{"compound": "m-HfO₂", "system": "Ta incorporated on the Hf sublattice, charge -1, spin 1, about C1 symmetry, nucleus: O with 3 Hf at 2.12 to 2.24 Å and 1 Ta at 2.21 Å, 2.21 Å from the atom with the most spin", "method": "hybrid DFT (HSE06)", "isotropic hyperfine parameter a for ¹⁷O [MHz]": 0.95, "¹⁷O axial hyperfine parameter b with A∥ = a + 2b [MHz]": -2.65, "CQ(¹⁷O) [MHz]": -0.98, "η": 0.56, "net unpaired spin inside the atomic Voronoi polyhedron [electrons]": 0.072, "PAW-sphere p spin population of the atom [electrons]": 0.010}
{"compound": "free pair of neutral indium and platinum atoms", "system": "lowest electronic state found, relative to the separate atoms", "method": "scalar-relativistic Hartree-Fock", "remark": "not checked against measurements", "potential energy of interaction with the atoms 0.9 Å apart [eV]": 484.0, "potential energy of interaction with the atoms 1 Å apart [eV]": 307.9}
{"compound": "gaseous GaBr3(OMe2)", "system": "name: tribromo(dimethyl ether)gallium", "method": "r²SCAN-D4//ωB97X-D3(BJ)", "remark": "not checked against measurements", "vertical ionization potential [eV]": 9.43, "AIE [eV]": 9.25, "adiabatic electron affinity for forming the anion as weakly bound fragments [eV]": 1.41, "vertical electron detachment energy of the weakly bound anionic fragment complex [eV]": 3.40}
{"compound": "ZrF₄(100) in the β phase", "system": "reaction Zr(C2H5)3* + F* + Zn(C2H5)2(g) → Zr(C2H5)4* + ZnF(C2H5)(g) at a top Zr atom (originally bonded to 6 F), 1.54 nm² cell", "method": "HSE06-D3(BJ)//r²SCAN+rVV10", "remark": "not checked against measurements", "ΔE_uptake of the ligand [eV]": 2.72}
{"compound": "gaseous NbMe5", "system": "name: pentamethylniobium", "method": "ωB97X-D3(BJ)", "minimum center–ligand bond length r(Nb–C) [Å]": 2.139, "maximum Nb–C distance (central atom to ligand) [Å]": 2.164, "minimum bond angle θ(C–Nb–C) [°]": 81, "largest angle subtended at Nb by two C atoms [°]": 134}
{"compound": "the gas-phase reaction As(NMe2)3 → As(NMe2)2 + NMe2", "method": "ωB97M(2)//PBE0-D3(BJ)", "remark": "not checked against measurements", "enthalpy of bond dissociation at 298 K [kJ mol⁻¹]": 250.0}
{"compound": "rearranged, otherwise clean β-Ga₂O₃(010) slab with HF adsorbed at an areal density of 2.9 nm⁻²", "system": "1.37 nm² cell", "method": "r²SCAN+rVV10", "remark": "a rebuilt layer, which a real surface needn't reach", "mean net atomic charge (Bader) before modification, surface O that gains 1 added H neighbours [e]": -1.24, "q_O from Bader analysis, averaged over surface O with 1 bonded added H, after modification [e]": -1.27, "mean O–Ga back-bond length before modification, for back bonds that stay intact, surface O bonded to 1 of the added H [Å]": 1.831, "final mean length of surviving O–Ga back bonds at surface O coordinated by 1 added H [Å]": 1.921}
{"compound": "CaF2-type CoSi₂", "system": "He diffusing interstitially, path: the lowest for long-range travel", "method": "DFT (r2SCAN)", "remark": "not checked against measurements", "minimum eigenvalue of ΔPij = Pij(saddle) − ⟨Pij(ground state)⟩, averaged over orientations, P being the elastic dipole tensor (positive for expansion) [eV]": 7.5, "intermediate principal value of the saddle-point elastic dipole tensor relative to the orientation-averaged ground state (positive = expansive) [eV]": 8.9, "largest principal value of the saddle-point elastic dipole tensor relative to the orientationally averaged ground-state dipole tensor (positive for lattice expansion) [eV]": 10.4}